Calculated properties

crystal  symmetry  method  remark  mass per unit volume [g/cm^3]
Cr2(PO4)3  No. 167  r2SCAN+U  -  3.03
Sr2PtGa4Sn2  No. 139  DFT-r2SCAN  elastically unstable  7.11